Simulation summary

- wurtzite GaN doped with 8.33% Lu on the cation sites, zero stress, single Ga44Lu4N48 SQS, monodomain state: r2SCAN+rVV10 (remark: not checked against measurements) C11 330 GPa, C12 137 GPa, C13 109 GPa, C33 342 GPa, C44 88 GPa
- wurtzite AlN doped with 8.33% In on the cation sites, (0001)-oriented film at +3% biaxial strain, single Al44In4N48 special quasirandom structure, monodomain: r2SCAN+rVV10 (remark: not checked against measurements) C11 333 GPa, C12 97 GPa, C13 103 GPa, C33 288 GPa, C44 122 GPa
- polar o-HfO2 co-doped on the cation sublattice with Al (6.25%) and Ta (6.25%), (001) layer strained biaxially by 0%, random alloy modelled by a single Hf28Al2Ta2O64 SQS, no domain walls, long axis as 1 and polarization direction as 3, fluorite taken as the nonpolar reference: PBEsol (remark: not checked against measurements) C11 342 GPa, C22 387 GPa, C33 389 GPa, C23 130 GPa, C13 102 GPa, C12 130 GPa
- wurtzite BeO with Zn on 33.3% of the cation sites, stress-free, one quasi-random Be32Zn16O48 cell, single domain: HSE06 (remark: not checked against measurements) C11 324 GPa, C12 127 GPa, C13 111 GPa, C33 341 GPa, C44 90 GPa